First-principles data

* BaSr2Ga2Si2(100) slab (space group Immm, No. 71), 10.4 Å film: r²SCAN+SOC (remark: doubtful: it includes the strain energy of another functional's geometry) specific surface energy 0.88 J/m2
* SrCaRhGa(11-20) slab (space group R3m, No. 160), 8.5 Å film: DFT-HSE06 (remark: doubtful: it includes the strain energy of another functional's geometry) specific surface energy 0.69 J/m2
* ScTlGeBr6 (space group P312), (11-20) surface, 3.5 Å film: HISS+SOC (remark: doubtful: it includes the strain energy of another functional's geometry) specific surface energy 0.13 J/m2
* V5Mo4Rh(110) slab (space group P4/mmm, No. 123), 8.6 Å film: DFT-r2SCAN specific surface energy 2.76 J/m2